Simulation summary

Q: What does r²SCAN+rVV10//rev-vdW-DF2 give for splitting of chemisorbed HBr into bromine and hydrogen adatoms on Mo(110) pre-covered by bromine at 3.6 atoms/nm² (1.12 nm² cell) (remark: the same calculation in rev-vdW-DF2 missed its lab check on clean surfaces' barriers; the saddle is mainly another motion than the bond's breaking; the clean surface's value is doubtful)?
A: The difference in gas-referenced transition-state energy between the covered and clean surfaces (covered − clean) is -0.09 eV.

Task: estimate the r²SCAN+rVV10//rev-vdW-DF2 result for the reaction Ru(tmm)(CO)3* → Ru(CO)3* + tmm* on Ru(0001) precovered with 7.5 H per nm² (1.59 nm² cell, tmm: trimethylenemethane) (remark: the same calculation in rev-vdW-DF2 missed its lab check on clean surfaces' barriers; DFT didn't follow the whole path; the clean surface's value is doubtful).
Answer: difference in gas-referenced transition-state energy between the covered and clean surfaces (covered − clean) 0.35 eV